AgCuIn2Ni2 in P3m1 ((11-20) biaxial strain, ε = -2%) was studied in DFT-LDA (remark: doubtful), where its elastic strain energy equals 7.562 meV/atom.
wurtzite InSb in P63mc (+5.4% shear strain between [1-100] and [0001]) was studied in r2SCAN+SOC, where its elastic strain energy equals 5.627 meV/atom and its shear stress equals 0.952 GPa.
TaFePtPd in I-4m2 (+2% biaxial strain in the (001) plane) was studied in EAM (force field) (remark: doubtful: it relaxed to a cell whose proportions differ from the given one's by over 8%), where its elastic strain energy equals 2.826 meV/atom and its avg. in-plane stress (+ = tension) equals 1.394 GPa.
Within GFN1-xTB (tight binding), AlP in P42/mnm ((100) biaxial strain, ε = +1.5%) is found to have an elastic strain energy of 3.138 meV/atom and an avg. in-plane stress (+ = tension) of 1.528 GPa.
ordered Mg0.5Zn0.5O in P-6m2 (uniaxial strain ε = +0.8% along [1-100]) was studied in DFT-LDA, where its elastic strain energy equals 0.198 meV/atom and its uniaxial stress (+ tensile, − compressive) equals 0.708 GPa.
Within DFT-LDA, SrMg2H6 in P-31m (-2.25% biaxial strain in the (11-20) plane) is found to have an elastic strain energy of 2.565 meV/atom and an avg. in-plane stress (+ = tension) of -1.519 GPa.
Within MACE-MPA-0 (machine-learned potential), AlCoMn2 in F-43m (uniaxial strain ε = +1% along [001]) is found to have an elastic strain energy of 0.373 meV/atom and a uniaxial stress (+ tensile, − compressive) of 0.998 GPa.
Cu2HgSeSiTe3 in Cm (uniaxial strain ε = -2.4% along [100]) was studied in DFT (r2SCAN), where its elastic strain energy equals 2.984 meV/atom and its uniaxial stress (+ tensile, − compressive) equals -1.511 GPa.
GeMgN2 in R-3m ((10-10) biaxial strain, ε = +3%) was studied in DFT (r2SCAN), where its elastic strain energy equals 22.64 meV/atom and its avg. in-plane stress (+ = tension) equals 12.42 GPa.
Within rSCAN, ordered MgS0.5Se0.5 in P-4m2 ((100) biaxial strain, ε = +0.5%) is found to have an elastic strain energy of 0.327 meV/atom and an avg. in-plane stress (+ = tension) of 0.459 GPa.
MgS2Te2Zn3 in C2 (uniaxial strain ε = +1.6% along [100]) was studied in PET-OMat-S (machine-learned potential), where its elastic strain energy equals 1.009 meV/atom and its uniaxial stress (+ tensile, − compressive) equals 0.807 GPa.
PtS3TeZr in P3m1 ((0001) biaxial strain, ε = -1%) was studied in rVV10, where its elastic strain energy equals 2.104 meV/atom and its avg. in-plane stress (+ = tension) equals -1.404 GPa.
Within vdW-DF2, AgCuHgSnS4 in I-4 (+1.5% biaxial strain in the (100) plane, other dimensions held) is found to have an elastic strain energy of 3.088 meV/atom and an avg. in-plane stress (+ = tension) of 1.327 GPa.
Pb3Sn3S2Se4 in P-3m1 (+0.75% uniaxial strain along [1-100]) was studied in PET-OMAD-S (machine-learned potential), where its elastic strain energy equals 0.189 meV/atom and its uniaxial stress (+ tensile, − compressive) equals 0.297 GPa.
ZrSi2-type Ge2Hf (uniaxial strain ε = +2% along [001]) was studied in MACE-MPA-0 (machine-learned potential), where its elastic strain energy equals 3.642 meV/atom and its uniaxial stress (+ tensile, − compressive) equals 3.254 GPa.
Within DFT (PBEsol), AlB5N6 in P3m1 (+2.25% biaxial strain in the (0001) plane, other dimensions held) is found to have an elastic strain energy of 16.93 meV/atom and an avg. in-plane stress (+ = tension) of 17.55 GPa.
Within DFT (PBEsol), Rb2AuCl in Cmcm (+1.2% uniaxial strain along [010]) is found to have an elastic strain energy of 0.347 meV/atom and a uniaxial stress (+ tensile, − compressive) of 0.256 GPa.
Within PET-OMat-S+D3(BJ) (machine-learned potential), Sr3Ca3GeO8 in C2/m (+1.5% biaxial strain in the (001) plane) is found to have an elastic strain energy of 4.546 meV/atom and an avg. in-plane stress (+ = tension) of 3.046 GPa.
Within rSCAN, 2H-CSi (uniaxial strain ε = +2.4% along [1-100]) is found to have an elastic strain energy of 9.169 meV/atom and a uniaxial stress (+ tensile, − compressive) of 11.95 GPa.
Within DFT (PBEsol), Al2AsGa3Sb4 in Imm2 (uniaxially strained by +1.5% along [010], zero transverse strain) is found to have an elastic strain energy of 1.939 meV/atom and a uniaxial stress (+ tensile, − compressive) of 1.486 GPa.
Within PET-OMat-S (machine-learned potential), Nb4Rh4Sn3Sb in P-43m (-1% biaxial strain in the (111) plane) is found to have an elastic strain energy of 3.078 meV/atom and an avg. in-plane stress (+ = tension) of -2.579 GPa.
Ir7Ti in Fm-3m ((001) biaxial strain, ε = +1%) was studied in PET-OMat-S (machine-learned potential), where its elastic strain energy equals 4.708 meV/atom and its avg. in-plane stress (+ = tension) equals 5.111 GPa.
Al2As6Ga5Sb in R3m (uniaxially strained by +3% along [11-20], zero transverse strain) was studied in DFT (PBEsol), where its elastic strain energy equals 7.617 meV/atom and its uniaxial stress (+ tensile, − compressive) equals 3.411 GPa.
Within PET-OMat-S (machine-learned potential), F4Tl2V in I4/mmm ((001) biaxial strain, ε = +2.4%) is found to have an elastic strain energy of 5.516 meV/atom and an avg. in-plane stress (+ = tension) of 1.910 GPa.
O2Te in Fdd2 (uniaxial strain ε = +2% along [010]) was studied in DFT (PBEsol) (remark: doubtful: it relaxed to a cell whose proportions differ from the given one's by over 8%), where its elastic strain energy equals 1.891 meV/atom and its uniaxial stress (+ tensile, − compressive) equals 2.020 GPa.
Within DFT (r2SCAN), CrMo2W in F-43m ((001) biaxial strain, ε = -0.75%) is found to have an elastic strain energy of 2.833 meV/atom and an avg. in-plane stress (+ = tension) of -4.381 GPa.
Ag2CdSiSe4 in I-42m (+0.5% uniaxial strain along [001]) was studied in rMS-RPBEl, where its elastic strain energy equals 0.044 meV/atom and its uniaxial stress (+ tensile, − compressive) equals 0.149 GPa.
NaAgCdGeSe4 in I-4 (+0.5% uniaxial strain along [100]) was studied in DFT (PBEsol), where its elastic strain energy equals 0.048 meV/atom and its uniaxial stress (+ tensile, − compressive) equals 0.115 GPa.
Within DFT (r2SCAN), gamma-O3W (uniaxial strain ε = +2% along [010]) (remark: doubtful: the cells may differ in a second way, such as a distortion that only some of them made, so their differences needn't come from the stated change) is found to have an elastic strain energy of -0.435 meV/atom and a uniaxial stress (+ tensile, − compressive) of 1.131 GPa.
Within HSE12s, Au4Ba2GaIn2Zn in C222 ((001) biaxial strain, ε = +2%) is found to have an elastic strain energy of 1.993 meV/atom and an avg. in-plane stress (+ = tension) of 0.778 GPa.
cubic spinel Ga2O4Zn (uniaxial strain ε = +1.5% along [110]) was studied in SevenNet-0+D3(BJ) (machine-learned potential), where its elastic strain energy equals 1.314 meV/atom and its uniaxial stress (+ tensile, − compressive) equals 2.631 GPa.
CdO4Sn3 in Amm2 ((001) biaxial strain, ε = +2%) was studied in rVV10, where its elastic strain energy equals 5.073 meV/atom and its avg. in-plane stress (+ = tension) equals 2.135 GPa.